Calculated properties

* the reaction CH2NH* → CH2* + NH* on Mo(111): optB88-vdW//rev-vdW-DF2 (remark: the same calculation in rev-vdW-DF2 missed its lab check) activation energy (E_a) relative to the adsorbed reactant state 0.92 eV, transition-state energy relative to the gas-phase reactant -1.41 eV
* the reaction Ru(Me-amd)2(CO)2* → Ru(CH3NC(CH3)NCH2)(Me-amd)(CO)2* + H* on Ru(0001) precovered with 10.1 H per nm², 1.59 nm² cell, Me-amd: N,N'-dimethylacetamidinate: optB88-vdW//rev-vdW-DF2 (remark: the same calculation in rev-vdW-DF2 missed its lab check on clean surfaces' barriers; the search may have missed a lower arrangement of the layer) activation energy (E_a) relative to the adsorbed reactant state 0.89 eV